When a free-standing (011) slab of antipolar orthorhombic (Pbca) Hf0.5Zr0.5O2 with 8 cation layers (indexing cell: 10.0 × 5.2 × 5.1 Å, cation order: alternating Hf/Zr planes, H2O coverage: 3 per 73 Å² cell on each face) is calculated with r2SCAN+rVV10 (remark: not checked against measurements; sensitive to the arrangement of H), the effective coordination number in cation layer 7 (counted from the face with the higher vacuum level) is 6.9 and the effective coordination number in cation layer 8 (counted from the face with the higher vacuum level) is 5.8.